DFT results

1. amorphous indium-zinc oxide (1:2 In:Zn), O atom (bonded to 2 In and 2 Zn; 2.97 Å from the defect) at interstitial H (charge +1; as a hydroxyl; nearest metals Zn at 2.4 Å, Zn at 2.5 Å, Zn at 2.5 Å, In at 2.6 Å and Zn at 2.6 Å): r2SCAN (remark: not checked against measurements; a learned potential made the glass; without the cell's charged background, about 0.2 eV higher per unit of positive charge; with the core hole its sign may differ) O 1s XPS binding energy shift (initial-state approximation) referenced to the mean of all O sites in the defect-free film 0.08 eV, O 1s binding energy shift without final-state effects, relative to the same atom in the absence of the defect 0.09 eV
2. amorphous indium-gallium oxide (1:1 In:Ga), O atom (bonded to 3 In and 1 Ga; 3.15 Å from the defect) at an O vacancy with one H 3.4 Å away (charge -1; as H on metal; the missing O was bonded to 3 In and 1 Ga; the metals nearest to the vacant site are In at 1.5 Å, In at 2.0 Å, Ga at 2.2 Å, In at 3.3 Å and Ga at 3.6 Å): r2SCAN (remark: not checked against measurements; a learned potential made the glass; metals trap two of the electrons, and in HSE06 such forms are almost never as stable as charge +1; without the cell's charged background, about 0.2 eV higher per unit of positive charge; with the core hole its sign may differ) O 1s XPS binding energy shift (initial-state approximation) referenced to the mean of all O sites in the defect-free film 0.29 eV, O 1s binding energy shift without final-state effects, relative to the same atom in the absence of the defect -0.13 eV
3. amorphous indium gallium zinc oxide with an atomic ratio of In:Ga:Zn = 3:2:1, O atom (of a hydroxyl; neighbours In at 2.21 Å (which has 6 O), In at 2.22 Å (5 O), In at 2.55 Å (4 O); H at 0.969 Å; 0.97 Å from the defect) at interstitial H (charge -1; as a hydroxyl; nearest metals In at 2.6 Å, Ga at 2.6 Å, In at 2.6 Å, In at 2.6 Å and Ga at 2.9 Å): r2SCAN (remark: not checked against measurements; a learned potential made the glass; it may ionize in a larger cell; metals trap two of the electrons, and in HSE06 such forms are almost never as stable as charge +1; without the cell's charged background, about 0.2 eV higher per unit of positive charge; with the core hole its sign may differ) O 1s XPS binding energy shift (initial-state approximation) referenced to the mean of all O sites in the defect-free film 0.59 eV, O 1s binding energy shift without final-state effects, relative to the same atom in the absence of the defect 1.00 eV
4. amorphous indium-gallium oxide (1:2 In:Ga), O atom (neighbours Ga at 1.83 Å (which has 4 O), Ga at 1.93 Å (4 O), Ga at 1.94 Å (5 O)), pristine, quenched model 6: r2SCAN (remark: not checked against measurements; a learned potential made the glass) O 1s XPS binding energy shift (initial-state approximation) referenced to the mean of all O sites in the defect-free film 0.61 eV
5. amorphous gallium-zinc oxide (5:1 Ga:Zn), O atom (bonded to 2 Ga and 1 Zn; 3.84 Å from the defect) (the higher in shift of 2 such) at interstitial H (charge +1; as a hydroxyl; nearest metals Ga at 2.4 Å, Ga at 2.5 Å, Ga at 2.9 Å, Ga at 3.0 Å and Ga at 3.0 Å): r2SCAN (remark: not checked against measurements; a learned potential made the glass; without the cell's charged background, about 0.2 eV higher per unit of positive charge; with the core hole its sign may differ) O 1s XPS binding energy shift (initial-state approximation) referenced to the mean of all O sites in the defect-free film 0.01 eV, O 1s binding energy shift without final-state effects, relative to the same atom in the absence of the defect 0.06 eV
6. amorphous indium gallium zinc oxide with an atomic ratio of In:Ga:Zn = 2:1:2, O atom (bonded to 2 In, 1 Ga and 1 Zn; to 1 In, 1 Ga and 1 Zn without the defect; 3.74 Å from the defect) at an O vacancy (charge +2; the missing O was bonded to 2 In, 1 Ga and 1 Zn; nearest metals Ga at 1.6 Å, Zn at 2.1 Å, In at 2.6 Å, In at 2.8 Å and Zn at 3.4 Å): r2SCAN (remark: not checked against measurements; a learned potential made the glass; without the cell's charged background, about 0.2 eV higher per unit of positive charge; with the core hole its sign may differ) O 1s XPS binding energy shift (initial-state approximation) referenced to the mean of all O sites in the defect-free film -0.13 eV, O 1s binding energy shift without final-state effects, relative to the same atom in the absence of the defect -0.06 eV
7. amorphous indium gallium zinc oxide with an atomic ratio of In:Ga:Zn = 2:1:1, O atom (bonded to 1 In and 2 Ga; 2.84 Å from the defect) at interstitial H (charge -1; as H on metal; nearest metals In at 1.8 Å, Ga at 1.9 Å, Ga at 2.7 Å, Ga at 3.2 Å and In at 3.2 Å): r2SCAN (remark: not checked against measurements; a learned potential made the glass; the structure isn't a minimum in HSE06; usually not the lowest form at this charge; includes a lasting rearrangement of the glass; without the cell's charged background, about 0.2 eV higher per unit of positive charge; with the core hole its sign may differ) O 1s XPS binding energy shift (initial-state approximation) referenced to the mean of all O sites in the defect-free film -0.16 eV, O 1s binding energy shift without final-state effects, relative to the same atom in the absence of the defect 0.09 eV
8. amorphous indium-gallium oxide (2:1 In:Ga), O atom (bonded to 3 In; 2.92 Å from the defect) at an O vacancy with one H 2.6 Å away (charge -1; as H on metal; the missing O was bonded to 2 In and 1 Ga; the metals nearest to the vacant site are In at 1.4 Å, In at 1.9 Å, Ga at 2.2 Å, In at 3.4 Å and In at 3.4 Å): r2SCAN (remark: not checked against measurements; a learned potential made the glass; metals trap two of the electrons, and in HSE06 such forms are almost never as stable as charge +1; without the cell's charged background, about 0.2 eV higher per unit of positive charge; with the core hole its sign may differ) O 1s XPS binding energy shift (initial-state approximation) referenced to the mean of all O sites in the defect-free film -0.60 eV, O 1s binding energy shift without final-state effects, relative to the same atom in the absence of the defect -0.20 eV
9. amorphous In-Ga-Zn oxide (In:Ga:Zn = 5:1:3), O atom (bonded to 3 In and 1 Zn; 3.02 Å from the defect) at interstitial H (charge -1; as a hydroxyl; nearest metals Zn at 2.6 Å, In at 2.6 Å, Ga at 2.6 Å, Zn at 2.6 Å and Ga at 2.7 Å): r2SCAN (remark: not checked against measurements; a learned potential made the glass; it may ionize in a larger cell; metals trap two of the electrons, and in HSE06 such forms are almost never as stable as charge +1; includes a lasting rearrangement of the glass; without the cell's charged background, about 0.2 eV higher per unit of positive charge; with the core hole its sign may differ) O 1s XPS binding energy shift (initial-state approximation) referenced to the mean of all O sites in the defect-free film 0.19 eV, O 1s binding energy shift without final-state effects, relative to the same atom in the absence of the defect -0.09 eV
10. amorphous indium gallium zinc oxide with an atomic ratio of In:Ga:Zn = 2:1:3, O atom (bonded to 2 Ga and 1 Zn; 3.25 Å from the defect) at interstitial H (charge -1; as a hydroxyl; nearest metals Zn at 2.4 Å, Ga at 2.4 Å, Zn at 2.4 Å, Zn at 2.7 Å and Ga at 3.1 Å): r2SCAN (remark: not checked against measurements; a learned potential made the glass; it may ionize in a larger cell; metals trap two of the electrons, and in HSE06 such forms are almost never as stable as charge +1; without the cell's charged background, about 0.2 eV higher per unit of positive charge; with the core hole its sign may differ) O 1s XPS binding energy shift (initial-state approximation) referenced to the mean of all O sites in the defect-free film 0.39 eV, O 1s binding energy shift without final-state effects, relative to the same atom in the absence of the defect 0.06 eV
11. amorphous indium-gallium oxide (1:5 In:Ga), O atom (bonded to 3 Ga; 3.93 Å from the defect) at interstitial H (charge -1; as a hydroxyl; nearest metals Ga at 2.3 Å, Ga at 2.5 Å, Ga at 2.6 Å, Ga at 2.7 Å and Ga at 2.7 Å): r2SCAN (remark: not checked against measurements; a learned potential made the glass; metals trap two of the electrons, and in HSE06 such forms are almost never as stable as charge +1; includes a lasting rearrangement of the glass; without the cell's charged background, about 0.2 eV higher per unit of positive charge; with the core hole its sign may differ) O 1s XPS binding energy shift (initial-state approximation) referenced to the mean of all O sites in the defect-free film 0.36 eV, O 1s binding energy shift without final-state effects, relative to the same atom in the absence of the defect -0.36 eV
12. amorphous gallium-zinc oxide (1:5 Ga:Zn), O atom (bonded to 1 Ga and 2 Zn; 2.85 Å from the defect) at an O vacancy holding two H (charge 0; as two H on metals; the missing O was bonded to 1 Ga and 3 Zn; nearest metals Ga at 1.6 Å, Zn at 2.1 Å, Zn at 2.2 Å, Zn at 3.0 Å and Zn at 3.5 Å): r2SCAN (remark: not checked against measurements; a learned potential made the glass; includes a lasting rearrangement of the glass; with the core hole its sign may differ) O 1s XPS binding energy shift (initial-state approximation) referenced to the mean of all O sites in the defect-free film -0.17 eV, O 1s binding energy shift without final-state effects, relative to the same atom in the absence of the defect 0.03 eV
13. amorphous In$_{2}$O$_{3}$ (a-In$_{2}$O$_{3}$), O atom (bonded to 4 In; 2.60 Å from the defect) at an O vacancy with one H 3.8 Å away (charge -1; as H on metal; the missing O was bonded to 3 In; the metals nearest to the vacant site are In at 1.8 Å, In at 1.9 Å, In at 2.2 Å, In at 3.5 Å and In at 3.5 Å): r2SCAN (remark: not checked against measurements; a learned potential made the glass; it may ionize in a larger cell; metals trap two of the electrons, and in HSE06 such forms are almost never as stable as charge +1; without the cell's charged background, about 0.2 eV higher per unit of positive charge; with the core hole its sign may differ) O 1s XPS binding energy shift (initial-state approximation) referenced to the mean of all O sites in the defect-free film 0.00 eV, O 1s binding energy shift without final-state effects, relative to the same atom in the absence of the defect -0.05 eV
14. amorphous indium-gallium oxide (3:1 In:Ga), O atom (bonded to 3 In and 1 Ga; 3.48 Å from the defect) at interstitial H (charge -1; as H on metal; nearest metals In at 1.8 Å, In at 1.9 Å, In at 2.9 Å, In at 3.2 Å and In at 3.3 Å): r2SCAN (remark: not checked against measurements; a learned potential made the glass; usually not the lowest form at this charge; without the cell's charged background, about 0.2 eV higher per unit of positive charge; with the core hole its sign may differ) O 1s XPS binding energy shift (initial-state approximation) referenced to the mean of all O sites in the defect-free film -0.12 eV, O 1s binding energy shift without final-state effects, relative to the same atom in the absence of the defect -0.01 eV
15. InGaZnO$_{4}$ quenched into the amorphous state at 3 K ps⁻¹, O atom (bonded to 1 In, 1 Ga and 1 Zn; 3.05 Å from the defect) at an O vacancy (charge 0; the missing O was bonded to 2 In and 2 Zn; nearest metals In at 1.9 Å, In at 1.9 Å, Zn at 2.2 Å, Zn at 2.3 Å and Ga at 3.4 Å): r2SCAN (remark: not checked against measurements; a learned potential made the glass; with the core hole its sign may differ) O 1s XPS binding energy shift (initial-state approximation) referenced to the mean of all O sites in the defect-free film -0.04 eV, O 1s binding energy shift without final-state effects, relative to the same atom in the absence of the defect 0.25 eV
16. amorphous indium-zinc oxide (2:1 In:Zn), O atom (bonded to 2 In and 1 Zn; to 2 In and 2 Zn without the defect; 3.03 Å from the defect) at an O vacancy (charge 0; the missing O was bonded to 3 In and 1 Zn; nearest metals In at 1.2 Å, In at 2.2 Å, In at 2.4 Å, Zn at 2.6 Å and In at 3.6 Å): r2SCAN (remark: not checked against measurements; a learned potential made the glass; it may ionize in a larger cell; with the core hole its sign may differ) O 1s XPS binding energy shift (initial-state approximation) referenced to the mean of all O sites in the defect-free film -0.33 eV, O 1s binding energy shift without final-state effects, relative to the same atom in the absence of the defect -0.26 eV
17. amorphous indium gallium zinc oxide with an atomic ratio of In:Ga:Zn = 3:1:1, O atom (bonded to 2 In, 1 Ga and 1 Zn; 3.71 Å from the defect) at interstitial H (charge -1; as a hydroxyl; nearest metals Zn at 2.4 Å, Zn at 2.7 Å, In at 2.7 Å, In at 2.9 Å and In at 2.9 Å): r2SCAN (remark: not checked against measurements; a learned potential made the glass; metals trap two of the electrons, and in HSE06 such forms are almost never as stable as charge +1; includes a lasting rearrangement of the glass; without the cell's charged background, about 0.2 eV higher per unit of positive charge; with the core hole its sign may differ) O 1s XPS binding energy shift (initial-state approximation) referenced to the mean of all O sites in the defect-free film 0.41 eV, O 1s binding energy shift without final-state effects, relative to the same atom in the absence of the defect -0.23 eV
18. amorphous In-Ga-Zn oxide (In:Ga:Zn = 1:4:1), O atom (bonded to 3 Ga and 1 Zn; 2.31 Å from the defect) at an O vacancy holding one H (charge +1; as H on metal; the missing O was bonded to 1 In, 1 Ga and 2 Zn; nearest metals Zn at 1.9 Å, Zn at 1.9 Å, In at 2.2 Å, Ga at 2.5 Å and Ga at 3.6 Å): r2SCAN (remark: not checked against measurements; a learned potential made the glass; without the cell's charged background, about 0.2 eV higher per unit of positive charge; with the core hole its sign may differ) O 1s XPS binding energy shift (initial-state approximation) referenced to the mean of all O sites in the defect-free film 0.79 eV, O 1s binding energy shift without final-state effects, relative to the same atom in the absence of the defect 0.39 eV
19. amorphous gallium-zinc oxide (2:1 Ga:Zn), O atom (bonded to 3 Ga; 3.86 Å from the defect) at interstitial H (charge -1; as H on metal; nearest metals Ga at 1.6 Å, Ga at 2.7 Å, Zn at 3.0 Å, Zn at 3.0 Å and Ga at 3.1 Å): r2SCAN (remark: not checked against measurements; a learned potential made the glass; usually not the lowest form at this charge; without the cell's charged background, about 0.2 eV higher per unit of positive charge; with the core hole its sign may differ) O 1s XPS binding energy shift (initial-state approximation) referenced to the mean of all O sites in the defect-free film 0.50 eV, O 1s binding energy shift without final-state effects, relative to the same atom in the absence of the defect 0.09 eV
20. amorphous Ga$_{2}$O$_{3}$ (a-Ga$_{2}$O$_{3}$), O atom (bonded to 3 Ga; 2.53 Å from the defect) at an O vacancy holding two H (charge +2; as one H on metal and a hydroxyl; the missing O was bonded to 3 Ga; nearest metals Ga at 1.8 Å, Ga at 1.8 Å, Ga at 2.3 Å, Ga at 2.9 Å and Ga at 3.3 Å): r2SCAN (remark: not checked against measurements; a learned potential made the glass; without the cell's charged background, about 0.2 eV higher per unit of positive charge; with the core hole its sign may differ) O 1s XPS binding energy shift (initial-state approximation) referenced to the mean of all O sites in the defect-free film 0.58 eV, O 1s binding energy shift without final-state effects, relative to the same atom in the absence of the defect 0.09 eV
21. amorphous In-Ga-Zn oxide (In:Ga:Zn = 3:1:2), O atom (bonded to 2 In, 1 Ga and 1 Zn; 3.41 Å from the defect) at two interstitial H from a split H2 (charge 0; as one H on metal and a hydroxyl; the metals nearest to either H are Zn at 1.6 Å, Zn at 1.9 Å, Ga at 2.3 Å, Zn at 2.5 Å and In at 2.7 Å): r2SCAN (remark: not checked against measurements; a learned potential made the glass; includes a lasting rearrangement of the glass; with the core hole its sign may differ) O 1s XPS binding energy shift (initial-state approximation) referenced to the mean of all O sites in the defect-free film -0.18 eV, O 1s binding energy shift without final-state effects, relative to the same atom in the absence of the defect -0.28 eV
22. amorphous indium gallium zinc oxide with an atomic ratio of In:Ga:Zn = 1:1:2, O atom (bonded to 1 In, 1 Ga and 1 Zn; 3.35 Å from the defect) at an O vacancy with one H 2.1 Å away (charge -1; as H on metal; the missing O was bonded to 1 Ga and 3 Zn; the metals nearest to the vacant site are Ga at 1.5 Å, Zn at 1.7 Å, Zn at 1.8 Å, Zn at 2.0 Å and Zn at 3.3 Å): r2SCAN (remark: not checked against measurements; a learned potential made the glass; it may ionize in a larger cell; metals trap two of the electrons, and in HSE06 such forms are almost never as stable as charge +1; without the cell's charged background, about 0.2 eV higher per unit of positive charge; with the core hole its sign may differ) O 1s XPS binding energy shift (initial-state approximation) referenced to the mean of all O sites in the defect-free film -0.32 eV, O 1s binding energy shift without final-state effects, relative to the same atom in the absence of the defect -0.09 eV
23. amorphous gallium-zinc oxide (1:1 Ga:Zn), O atom (bonded to 1 Ga and 2 Zn; 2.60 Å from the defect) at an O vacancy with one H 2.8 Å away (charge -1; as H on metal; the missing O was bonded to 2 Ga and 1 Zn; the metals nearest to the vacant site are Ga at 1.5 Å, Zn at 1.9 Å, Ga at 2.1 Å, Zn at 3.3 Å and Ga at 3.4 Å): r2SCAN (remark: not checked against measurements; a learned potential made the glass; metals trap two of the electrons; without the cell's charged background, about 0.2 eV higher per unit of positive charge; with the core hole its sign may differ) O 1s XPS binding energy shift (initial-state approximation) referenced to the mean of all O sites in the defect-free film -0.34 eV, O 1s binding energy shift without final-state effects, relative to the same atom in the absence of the defect -0.33 eV
24. amorphous In-Zn oxide (In:Zn = 1:1), O atom (bonded to 3 In and 1 Zn; to 4 In without the defect; 2.15 Å from the defect) at an O vacancy (charge +2; the missing O was bonded to 3 In and 1 Zn; nearest metals Zn at 1.8 Å, In at 2.5 Å, In at 2.7 Å, In at 2.7 Å and Zn at 3.0 Å): r2SCAN (remark: not checked against measurements; a learned potential made the glass; includes a lasting rearrangement of the glass; without the cell's charged background, about 0.2 eV higher per unit of positive charge; with the core hole its sign may differ) O 1s XPS binding energy shift (initial-state approximation) referenced to the mean of all O sites in the defect-free film 0.20 eV, O 1s binding energy shift without final-state effects, relative to the same atom in the absence of the defect -0.18 eV
25. amorphous In-Ga-Zn oxide (In:Ga:Zn = 4:1:1), O atom (bonded to 3 In and 1 Zn; 3.79 Å from the defect) at an O vacancy with one H 3.6 Å away (charge -1; as H on metal; the missing O was bonded to 2 In, 1 Ga and 1 Zn; the metals nearest to the vacant site are Zn at 1.8 Å, In at 1.8 Å, Zn at 2.5 Å, In at 2.7 Å and In at 3.5 Å): r2SCAN (remark: not checked against measurements; a learned potential made the glass; it may ionize in a larger cell; metals trap two of the electrons, and in HSE06 such forms are almost never as stable as charge +1; without the cell's charged background, about 0.2 eV higher per unit of positive charge; with the core hole its sign may differ) O 1s XPS binding energy shift (initial-state approximation) referenced to the mean of all O sites in the defect-free film -0.16 eV, O 1s binding energy shift without final-state effects, relative to the same atom in the absence of the defect 0.01 eV
26. amorphous indium gallium zinc oxide with an atomic ratio of In:Ga:Zn = 1:3:6, O atom (bonded to 1 In, 2 Ga and 1 Zn; 3.97 Å from the defect) at interstitial H (charge +1; as a hydroxyl; nearest metals Zn at 2.3 Å, Zn at 2.4 Å, Zn at 2.8 Å, Zn at 2.9 Å and In at 2.9 Å): r2SCAN (remark: not checked against measurements; a learned potential made the glass; without the cell's charged background, about 0.2 eV higher per unit of positive charge; with the core hole its sign may differ) O 1s XPS binding energy shift (initial-state approximation) referenced to the mean of all O sites in the defect-free film -0.14 eV, O 1s binding energy shift without final-state effects, relative to the same atom in the absence of the defect 0.04 eV
27. amorphous indium gallium zinc oxide with an atomic ratio of In:Ga:Zn = 2:3:1, O atom (bonded to 2 In and 1 Ga; 2.24 Å from the defect) at an O vacancy (charge +2; the missing O was bonded to 1 In and 2 Ga; nearest metals Ga at 1.9 Å, In at 2.0 Å, Ga at 2.2 Å, In at 2.9 Å and Ga at 3.6 Å): r2SCAN (remark: not checked against measurements; a learned potential made the glass; includes a lasting rearrangement of the glass; without the cell's charged background, about 0.2 eV higher per unit of positive charge; with the core hole its sign may differ) O 1s XPS binding energy shift (initial-state approximation) referenced to the mean of all O sites in the defect-free film -0.09 eV, O 1s binding energy shift without final-state effects, relative to the same atom in the absence of the defect 0.73 eV
28. amorphous indium-zinc oxide (5:1 In:Zn), O atom (bonded to 4 In; 3.33 Å from the defect) at an O vacancy holding one H (charge +1; as H on metal; the missing O was bonded to 2 In and 1 Zn; nearest metals Zn at 1.9 Å, In at 2.2 Å, In at 2.6 Å, Zn at 2.7 Å and In at 3.3 Å): r2SCAN (remark: not checked against measurements; a learned potential made the glass; includes a lasting rearrangement of the glass; without the cell's charged background, about 0.2 eV higher per unit of positive charge; with the core hole its sign may differ) O 1s XPS binding energy shift (initial-state approximation) referenced to the mean of all O sites in the defect-free film -0.16 eV, O 1s binding energy shift without final-state effects, relative to the same atom in the absence of the defect -0.09 eV
29. amorphous gallium-zinc oxide (1:2 Ga:Zn), O atom (bonded to 1 Ga and 3 Zn; 3.24 Å from the defect) at an O vacancy (charge 0; the missing O was bonded to 2 Ga and 2 Zn; nearest metals Ga at 1.5 Å, Zn at 1.5 Å, Ga at 1.9 Å, Zn at 2.9 Å and Ga at 3.5 Å): r2SCAN (remark: not checked against measurements; a learned potential made the glass; with the core hole its sign may differ) O 1s XPS binding energy shift (initial-state approximation) referenced to the mean of all O sites in the defect-free film -0.01 eV, O 1s binding energy shift without final-state effects, relative to the same atom in the absence of the defect 0.02 eV
30. amorphous In-Ga-Zn oxide (In:Ga:Zn = 5:1:6), O atom (bonded to 3 In; 2.65 Å from the defect) at an O vacancy holding one H (charge -1; as H on metal; the missing O was bonded to 3 In and 1 Ga; nearest metals In at 2.2 Å, In at 2.6 Å, Ga at 2.7 Å, In at 2.8 Å and In at 3.3 Å): r2SCAN (remark: not checked against measurements; a learned potential made the glass; it may ionize in a larger cell; metals trap two of the electrons, and in HSE06 such forms are almost never as stable as charge +1; without the cell's charged background, about 0.2 eV higher per unit of positive charge; with the core hole its sign may differ) O 1s XPS binding energy shift (initial-state approximation) referenced to the mean of all O sites in the defect-free film -0.66 eV, O 1s binding energy shift without final-state effects, relative to the same atom in the absence of the defect -0.01 eV
31. amorphous indium gallium zinc oxide with an atomic ratio of In:Ga:Zn = 1:3:2, O atom (bonded to 1 Ga and 2 Zn; 3.44 Å from the defect) at an O vacancy with one H 3.6 Å away (charge -1; as H on metal; the missing O was bonded to 1 Ga and 3 Zn; the metals nearest to the vacant site are Zn at 1.2 Å, Ga at 1.6 Å, Zn at 2.4 Å, Ga at 3.0 Å and Ga at 3.5 Å): r2SCAN (remark: not checked against measurements; a learned potential made the glass; metals trap two of the electrons, and in HSE06 such forms are almost never as stable as charge +1; without the cell's charged background, about 0.2 eV higher per unit of positive charge; with the core hole its sign may differ) O 1s XPS binding energy shift (initial-state approximation) referenced to the mean of all O sites in the defect-free film -0.28 eV, O 1s binding energy shift without final-state effects, relative to the same atom in the absence of the defect -0.09 eV
32. amorphous In-Ga-Zn oxide (In:Ga:Zn = 1:2:1), O atom (bonded to 2 Ga and 1 Zn; 2.65 Å from the defect) at interstitial H (charge -1; as H on metal; nearest metals Ga at 1.5 Å, Zn at 2.3 Å, Ga at 3.1 Å, Ga at 3.2 Å and Ga at 3.2 Å): r2SCAN (remark: not checked against measurements; a learned potential made the glass; usually not the lowest form at this charge; without the cell's charged background, about 0.2 eV higher per unit of positive charge; with the core hole its sign may differ) O 1s XPS binding energy shift (initial-state approximation) referenced to the mean of all O sites in the defect-free film -0.06 eV, O 1s binding energy shift without final-state effects, relative to the same atom in the absence of the defect 0.11 eV